First-principles data

Ga_Si (next to 4 Ni and 6 V) in VNiSi (space group P3m1, trigonal) (on 1 of 12 sublattice sites) was studied in r²SCAN (remark: doubtful), where its energy of substitution equals 0.45 eV.

Neutral Inᵢ in Ir₃In₇ (space group Im-3m, cubic) (40 atoms per supercell) was studied in r²SCAN (remark: doubtful), where its net spin magnetisation per cell equals 0.500 μ_B and its largest local spin magnetic moment μ_spin equals 0.061 μ_B.

A sheet of In2Te5 (space group C2/m) (1 layer) was studied in HISS, where its electron affinity χ equals 3.70 eV.

Within HSE06, Cu_Ni in Co₅NiS₈ (space group F-43m, cubic) (on 1 of 4 sublattice sites) (remark: doubtful: the cells may be in different spin or electronic states, so their differences needn't come from the stated change) is found to have a mean density of states in a window of roughly ±0.4 eV centred on EF of 0.336 states/eV per atom.